First-principles data

BiCl₃ in Pnma, orthorhombic
functional: HSE06
calculated Eg^dir: 4.46 eV

Cs₃YF₆ in I4/mmm, tetragonal
functional: HSE06
calculated Eg^dir: 7.32 eV
ρ: 3.77 g cm⁻³
energy above the lowest-energy combination of other phases: 68 meV atom⁻¹

PrMn₂As₃O₁₂ in P3, trigonal
functional: r2SCAN
remark: 4f levels left out
calculated Eg^dir: 0.87 eV

La₃Cu₃Sb₄ in I4̄3d, cubic
functional: PBE
calculated Eg^dir: 0.33 eV

K₂CuTaS₄ in Fddd, orthorhombic
functional: HSE06
calculated Eg^dir: 3.50 eV

Sr₂CdBr₆ in R3̄m, rhombohedral
functional: HSE06
calculated Eg^dir: 3.81 eV

BaMg2Te3 in Cmcm
functional: HSE06
calculated Eg^dir: 2.29 eV

NaBiSe₂ in R3̄m, rhombohedral
functional: HSE06
calculated Eg^dir: 1.83 eV

Mg₃ZnS₄ in P2/m, monoclinic
functional: r2SCANh
calculated Eg^dir: 3.71 eV
ρ: 3.05 g cm⁻³
energy above the lowest-energy combination of other phases: 70 meV atom⁻¹

Sr₂CrZrO₆ in Fm3̄m, cubic
functional: r2SCAN+U
calculated Eg^dir: 0.38 eV

AgScP₂Se₆ in P3̄1c, trigonal
functional: HSE06
calculated Eg^dir: 2.47 eV

Ba2BiPaO6 in Fm-3m
functional: HSE06
calculated Eg^dir: 3.77 eV

TlZnF₃ in Pm3̄m, cubic
functional: HSE06
calculated Eg^dir: 5.22 eV

La₂O₃ in Pnma, orthorhombic
functional: HSE06
calculated Eg^dir: 4.07 eV
observed: La2O3 (C-form, Ia-3): optical gap = 5.6 eV (film, onset of strong absorption, UV absorption edge)

Mo2S2ICl in Imm2
functional: HSE06+D3
calculated Eg^dir: 1.95 eV
ρ: 5.80 g cm⁻³
energy above the lowest-energy combination of other phases: 18 meV atom⁻¹

CaFe2S4 in C2/c
functional: r2SCAN
calculated Eg^dir: 1.35 eV